formula  symmetry  system  theory  result
Ti-Ta-Mo-Rh compound TiTaMoRh  F-43m, no. 216  Fe atom occupying a Mo lattice site (Fe_Mo), 1/8 substitution  PBEsol  density of states within about 0.4 eV of the Fermi level 0.642 states/eV per atom; spin polarisation near the Fermi level 6.89 %
Ti-Pt compound Ti3Pt  Pm-3n, no. 223  Cd atom occupying a Ti lattice site (Cd_Ti), doped with 16.7% cadmium  r²SCAN  density of states within about 0.4 eV of the Fermi level 1.030 states/eV per atom
magnesium lanthanum iridium germanide MgLaIr2Ge2  P-3m1, no. 164  Ba atom occupying a La lattice site (Ba_La), 1/6 substitution  SCAN+rVV10  density of states within about 0.4 eV of the Fermi level 0.480 states/eV per atom
barium rhodium silver nitride Ba2RhAgN  P4/mmm, no. 123  -  HSE12s  density of states within about 0.4 eV of the Fermi level 0.363 states/eV per atom